KNa2P [Pmmn], (100) surface, 19.6 Å film | HSE12 | calculated E_g (direct) 0.986 eV
MgSc3Au2 [P4/mmm], neutral Au-on-Sc antisite (14-fold site), 54-atom cell, from the pure elements | vdW-DF-C09 (remark: doubtful: it includes the strain energy of another functional's geometry) | E_form 0.35 eV
(101)-oriented Ta2Al surface [I4/mcm], 5.9 Å film | WC | work function Φ 3.98 eV
Ga2AlTe3 [C2/m] | r²SCAN+D3(BJ) | electron band mass 0.25 m_0
YZnSn2 [P4/nmm] | PBEsol | DOS within ~0.2 eV of E_F 0.412 states/eV per atom
Fe2ZrO5 [Cmcm] | DD-RSH-CAM | calculated widest gap in the density of states around E_F 5.199 eV | calculated E_gap (HOMO-LUMO) 5.199 eV | largest atomic spin magnetic moment 4.306 μ_B
Mg12FePd11In4 [C2/m] | PBEsol | DOS within ~0.4 eV of E_F 0.419 states/eV per atom | spin polarisation of the electronic states near the Fermi level -16.95 % | largest atomic spin magnetic moment 1.857 μ_B
Au2BrI [P4_2cm], 2D sheet, 4 layers | rVV10 | calculated E_g (direct) 0.374 eV
Zr4Pd2Bi3Sb3 [Fmm2] | PET-OMat-S (machine-learned potential) | polycrystalline transverse sound velocity 1.736 km s⁻¹ | θ_D from elastic constants 202.4 K
Pd2Au8Ag, (110) film, about 8 Å thick (on the ordered crystal's own axes), with Cu for the outermost Au | HSE06 | calculated band gap 0.00 eV
Mg2PbMnO6 [R3] | PBEsol+SOC | magnetization M 0.30 μB per atom
La2Sn5 [P2/m], K atom occupying a La lattice site (K(La)) (12-fold site), 1 in 8 | r²SCAN (remark: doubtful) | substitution energy E_sub 2.34 eV